Computed values

r2SCAN+rVV10 run on GdBiOSe2 (space group P4/nmm) finished: theoretical lowest direct bandgap = 0.88 eV, theoretical Eg^SOC = 0.30 eV
HSE run on ordered Cs0.5K0.5I (space group R-3m, no. 166) finished: theoretical lowest direct bandgap = 4.94 eV, theoretical Eg^SOC = 4.60 eV, theoretical lowest direct bandgap including spin-orbit interaction = 4.60 eV